Compound	System	Theory	Work function [eV]
Ag	(0001) slab, about 14 Å thick, with Ni for the outermost Ag	PW91	4.78